First-principles data

Mg1 Pb1 Se6 Sn4 (P2/m, monoclinic), neutral selenium vacancy (V_Se) (site 3 of 4), 24-atom cell, chemical potentials of the pure elements
functional: vdW-DF2
remark: doubtful: it includes the strain energy of another functional's geometry
formation energy E_f: 1.51 eV

Ag1 Cr1 Te2 (R-3m, rhombohedral), (10-10) facet, 5.7 Å thick
functional: HSE06
remark: doubtful: it includes the strain energy of another functional's geometry
E_surf: 0.47 J/m2